Calculations on SiF3N(CH3)2(ads) → N(CH3)2(ads) + SiF3(ads) on C49-TiSi2(021) (Si termination, a < c < b) with rev-vdW-DF2 (remark: not checked against measurements) yield a surface reaction energy ΔE, each adsorbate in its own cell of -0.71 eV.